{"formula": "germanium substituting for zinc together with added hydrogen near the amorphous Al₂O₃/amorphous InGaZn₄O₇ interface", "case": "at a depth of 2.3 Å in amorphous InGaZn₄O₇ from interface 1", "xc": "DFT-r2SCAN", "remark": "one site in one model; shallow levels aren't counted; its depth differs with its charge", "stable charge across the gap of amorphous InGaZn4O7 [e]": 3}
{"formula": "an O vacancy with added H near the interface of amorphous HfO2 on amorphous InGaZn4O7", "case": "5.4 Å into the amorphous HfO2 from interface 1", "xc": "HISS", "remark": "one site in one model; shallow levels aren't counted; the passivant doesn't stay bonded at the defect; the defect moves or rebonds away from this site", "stable charge across the gap of amorphous InGaZn4O7 [e]": 3}